With r²SCAN, we obtain for Sr2Ni2Ga3 (space group C2/m) a mean atoms-in-molecules (AIM) charge on Sr of 1.26 e, a mean atoms-in-molecules (AIM) charge on Ni of -0.70 e and a mean atoms-in-molecules (AIM) charge on Ga of -0.38 e.
Calculations on Sn2SiSe4 (space group Cm) with r²SCAN+rVV10 yield a density of 4.68 g/cm3.
Calculations on Pd4BiSe (space group Imma) with r²SCAN yield a real permittivity ε′ at 633 nm of -3.6 and an ε_2 at 633 nm of 19.
With r²SCAN, we obtain for Pa9O2N14 (space group P-3) a volume-specific absorption cross-section σ_abs/V of a small sphere in H₂O (400–700 nm) of 3.6 μm²/μm³ and a volume-specific absorption cross-section σ_abs/V of a small sphere in H₂O (700–1350 nm) of 0.88 μm²/μm³.